Computed values

PtAl3 (space group Pm-3m) | PET-OMAD-S (machine-learned potential) | mean atomic volume: 14.7 A^3/atom
YScSe2 (space group P4/mmm, No. 123) | r2SCAN | mean atomic volume: 22.3 A^3/atom
MgLu2SiO6 (space group R-3) | BEEF-vdW | mean atomic volume: 10.5 A^3/atom
Al2NP (space group P3m1), at 4.5 GPa | LDA | mean atomic volume: 14.2 A^3/atom
NbRh2 (space group Cmcm, No. 63) | SevenNet-0 (machine-learned potential) | mean atomic volume: 15.4 A^3/atom
KYIn2I6 (space group R3) | PBEsol | mean atomic volume: 44.2 A^3/atom
Ba2In6BiSb (space group Amm2, No. 38) | HISS | mean atomic volume: 32.5 A^3/atom
tin disulfide (space group R-3m, No. 166) | r²SCAN+D3(BJ) | mean atomic volume: 23.0 A^3/atom
CuHg2GaSe4 (space group I-4, No. 82) | AM05 | mean atomic volume: 25.7 A^3/atom
In3PAsSb (space group Cm, No. 8) | SOGGA | mean atomic volume: 29.0 A^3/atom
Pb3SeTe2 (space group Immm, No. 71), (001)-plane biaxial strain: +1% | r2SCAN | mean atomic volume: 33.5 A^3/atom
MgHg4STe4 (space group Imm2, No. 44) | PBEsol | mean atomic volume: 32.0 A^3/atom